Computed values

compound	symmetry	method	result
In₈La	No. 139	r²SCAN	La 5d projected DOS at the Fermi level (states/eV per La atom) 0.73; La 4f projected DOS at the Fermi level (states/eV per La atom) 0.20; In 5s projected DOS at the Fermi level (states/eV per In atom) 0.13; In 5p projected DOS at the Fermi level (states/eV per In atom) 0.34
Nb12CuAl3	Pmmm	r²SCAN	Nb 4d projected DOS at the Fermi level (states/eV per Nb atom) 1.31; Cu 3d projected DOS at the Fermi level (states/eV per Cu atom) 0.29; Al 3p projected DOS at the Fermi level (states/eV per Al atom) 0.34
SrCaAuSn	F-43m	r²SCAN	Sr 4d projected DOS at the Fermi level (states/eV per Sr atom) 0.37; Ca 3d projected DOS at the Fermi level (states/eV per Ca atom) 0.34; Au 5d projected DOS at the Fermi level (states/eV per Au atom) 0.11; Sn 5s projected DOS at the Fermi level (states/eV per Sn atom) 0.014; Sn 5p projected DOS at the Fermi level (states/eV per Sn atom) 1.11
FeSrGe₂	No. 11	r²SCAN	Sr 4d projected DOS at the Fermi level (states/eV per Sr atom) 0.22; Fe 3d projected DOS at the Fermi level (states/eV per Fe atom) 0.74; Ge 4s projected DOS at the Fermi level (states/eV per Ge atom) 0.020; Ge 4p projected DOS at the Fermi level (states/eV per Ge atom) 0.22
Ir₆Ru₅Co	No. 71	r²SCAN	Co 3d projected DOS at the Fermi level (states/eV per Co atom) 1.28; Ru 4d projected DOS at the Fermi level (states/eV per Ru atom) 0.95; Ir 5d projected DOS at the Fermi level (states/eV per Ir atom) 0.65
Zr₃UNa₄Te₈	No. 166	r2SCAN+rVV10	U 6d projected DOS at the Fermi level (states/eV per U atom) 0.51; U 5f projected DOS at the Fermi level (states/eV per U atom) 0.35; Zr 4d projected DOS at the Fermi level (states/eV per Zr atom) 1.57; Te 5s projected DOS at the Fermi level (states/eV per Te atom) 0.004; Te 5p projected DOS at the Fermi level (states/eV per Te atom) 0.096
AlGa₅	No. 11	r²SCAN	Ga 4s projected DOS at the Fermi level (states/eV per Ga atom) 0.086; Ga 4p projected DOS at the Fermi level (states/eV per Ga atom) 0.23; Al 3p projected DOS at the Fermi level (states/eV per Al atom) 0.20
PuCu₂Na₂Te₄	No. 12	r2SCAN+rVV10	Cu 3d projected DOS at the Fermi level (states/eV per Cu atom) 0.14; Pu 6d projected DOS at the Fermi level (states/eV per Pu atom) 0.055; Pu 5f projected DOS at the Fermi level (states/eV per Pu atom) 2.03; Te 5s projected DOS at the Fermi level (states/eV per Te atom) 0.002; Te 5p projected DOS at the Fermi level (states/eV per Te atom) 0.19
ZnMgBa₃	No. 63	r²SCAN	Ba 5d projected DOS at the Fermi level (states/eV per Ba atom) 1.18; Zn 3d projected DOS at the Fermi level (states/eV per Zn atom) 0.006
Ga₂Pt₈Si	No. 12	r²SCAN	Pt 5d projected DOS at the Fermi level (states/eV per Pt atom) 0.42; Ga 4s projected DOS at the Fermi level (states/eV per Ga atom) 0.045; Ga 4p projected DOS at the Fermi level (states/eV per Ga atom) 0.16; Si 3p projected DOS at the Fermi level (states/eV per Si atom) 0.11
AuGeP₂	No. 122	r²SCAN	Au 5d projected DOS at the Fermi level (states/eV per Au atom) 0.37; Ge 4s projected DOS at the Fermi level (states/eV per Ge atom) 0.026; Ge 4p projected DOS at the Fermi level (states/eV per Ge atom) 0.12; P 3p projected DOS at the Fermi level (states/eV per P atom) 0.63
AgRh₄La₆	No. 63	r²SCAN	La 5d projected DOS at the Fermi level (states/eV per La atom) 0.62; La 4f projected DOS at the Fermi level (states/eV per La atom) 0.060; Rh 4d projected DOS at the Fermi level (states/eV per Rh atom) 0.11; Ag 4d projected DOS at the Fermi level (states/eV per Ag atom) 0.027
BiSb₉	No. 8	r2SCAN+rVV10	Bi 6s projected DOS at the Fermi level (states/eV per Bi atom) 0.006; Bi 6p projected DOS at the Fermi level (states/eV per Bi atom) 0.037; Sb 5s projected DOS at the Fermi level (states/eV per Sb atom) 0.007; Sb 5p projected DOS at the Fermi level (states/eV per Sb atom) 0.029
ordered Mg₁.₅Zn₁.₅In₄	No. 71	r²SCAN	Zn 3d projected DOS at the Fermi level (states/eV per Zn atom) 0.009; In 5s projected DOS at the Fermi level (states/eV per In atom) 0.10; In 5p projected DOS at the Fermi level (states/eV per In atom) 0.38
Cr₆YSi₆	No. 38	r²SCAN	Y 4d projected DOS at the Fermi level (states/eV per Y atom) 0.23; Cr 3d projected DOS at the Fermi level (states/eV per Cr atom) 0.68; Si 3p projected DOS at the Fermi level (states/eV per Si atom) 0.13
SnPd₁₄Rh	No. 38	r²SCAN	Rh 4d projected DOS at the Fermi level (states/eV per Rh atom) 1.47; Pd 4d projected DOS at the Fermi level (states/eV per Pd atom) 1.16; Sn 5s projected DOS at the Fermi level (states/eV per Sn atom) 0.12; Sn 5p projected DOS at the Fermi level (states/eV per Sn atom) 0.25
Ga₂Pt₉Pd	No. 123	r²SCAN	Pd 4d projected DOS at the Fermi level (states/eV per Pd atom) 0.85; Pt 5d projected DOS at the Fermi level (states/eV per Pt atom) 0.98; Ga 4s projected DOS at the Fermi level (states/eV per Ga atom) 0.088; Ga 4p projected DOS at the Fermi level (states/eV per Ga atom) 0.11
Co₂LaGe	No. 194	r²SCAN	La 5d projected DOS at the Fermi level (states/eV per La atom) 0.82; La 4f projected DOS at the Fermi level (states/eV per La atom) 0.093; Co 3d projected DOS at the Fermi level (states/eV per Co atom) 1.06; Ge 4s projected DOS at the Fermi level (states/eV per Ge atom) 0.013; Ge 4p projected DOS at the Fermi level (states/eV per Ge atom) 0.18
Zn₃Rh₃Mn	No. 166	r²SCAN	Mn 3d projected DOS at the Fermi level (states/eV per Mn atom) 0.28; Rh 4d projected DOS at the Fermi level (states/eV per Rh atom) 0.47; Zn 3d projected DOS at the Fermi level (states/eV per Zn atom) 0.011
MoVAs₂	No. 26	r²SCAN	V 3d projected DOS at the Fermi level (states/eV per V atom) 0.57; Mo 4d projected DOS at the Fermi level (states/eV per Mo atom) 0.68; As 4s projected DOS at the Fermi level (states/eV per As atom) 0.008; As 4p projected DOS at the Fermi level (states/eV per As atom) 0.078
RhPdTe	No. 11	r²SCAN	Pd 4d projected DOS at the Fermi level (states/eV per Pd atom) 0.26; Rh 4d projected DOS at the Fermi level (states/eV per Rh atom) 0.94; Te 5s projected DOS at the Fermi level (states/eV per Te atom) 0.050; Te 5p projected DOS at the Fermi level (states/eV per Te atom) 0.44
In₅AuSr	No. 123	r²SCAN	Sr 4d projected DOS at the Fermi level (states/eV per Sr atom) 0.35; Au 5d projected DOS at the Fermi level (states/eV per Au atom) 0.11; In 5s projected DOS at the Fermi level (states/eV per In atom) 0.10; In 5p projected DOS at the Fermi level (states/eV per In atom) 0.37
Ir₂Ba₃O₇	No. 139	r²SCAN	Ba 5d projected DOS at the Fermi level (states/eV per Ba atom) 0.072; Ir 5d projected DOS at the Fermi level (states/eV per Ir atom) 1.41; O 2p projected DOS at the Fermi level (states/eV per O atom) 0.27
In4Sn3	P21/m	r²SCAN	In 5s projected DOS at the Fermi level (states/eV per In atom) 0.075; In 5p projected DOS at the Fermi level (states/eV per In atom) 0.39; Sn 5s projected DOS at the Fermi level (states/eV per Sn atom) 0.068; Sn 5p projected DOS at the Fermi level (states/eV per Sn atom) 0.44
Ca₅B₃N₆	No. 229	r²SCAN	Ca 3d projected DOS at the Fermi level (states/eV per Ca atom) 0.58; B 2p projected DOS at the Fermi level (states/eV per B atom) 0.26; N 2p projected DOS at the Fermi level (states/eV per N atom) 0.091
NiBaSi	No. 198	r²SCAN	Ba 5d projected DOS at the Fermi level (states/eV per Ba atom) 0.19; Ni 3d projected DOS at the Fermi level (states/eV per Ni atom) 0.19; Si 3p projected DOS at the Fermi level (states/eV per Si atom) 0.24
La₃SrSe₄	No. 65	r2SCAN+rVV10	Sr 4d projected DOS at the Fermi level (states/eV per Sr atom) 0.30; La 5d projected DOS at the Fermi level (states/eV per La atom) 0.89; La 4f projected DOS at the Fermi level (states/eV per La atom) 0.20; Se 4p projected DOS at the Fermi level (states/eV per Se atom) 0.062
AlPd₂Y₆	No. 71	r²SCAN	Y 4d projected DOS at the Fermi level (states/eV per Y atom) 0.81; Pd 4d projected DOS at the Fermi level (states/eV per Pd atom) 0.11; Al 3p projected DOS at the Fermi level (states/eV per Al atom) 0.26
Y2CoAl3	R-3m	r²SCAN	Y 4d projected DOS at the Fermi level (states/eV per Y atom) 0.70; Co 3d projected DOS at the Fermi level (states/eV per Co atom) 0.56; Al 3p projected DOS at the Fermi level (states/eV per Al atom) 0.29
SrCo12B6	R-3m	r²SCAN	Sr 4d projected DOS at the Fermi level (states/eV per Sr atom) 0.16; Co 3d projected DOS at the Fermi level (states/eV per Co atom) 0.60; B 2p projected DOS at the Fermi level (states/eV per B atom) 0.14
Sn₃MnSe₄	No. 65	r2SCAN+rVV10	Mn 3d projected DOS at the Fermi level (states/eV per Mn atom) 0.002; Sn 5s projected DOS at the Fermi level (states/eV per Sn atom) 0.001; Sn 5p projected DOS at the Fermi level (states/eV per Sn atom) 0.006; Se 4p projected DOS at the Fermi level (states/eV per Se atom) 0.001
MoCa₂N₃	No. 15	r²SCAN	Ca 3d projected DOS at the Fermi level (states/eV per Ca atom) 0.12; Mo 4d projected DOS at the Fermi level (states/eV per Mo atom) 0.58; N 2p projected DOS at the Fermi level (states/eV per N atom) 0.15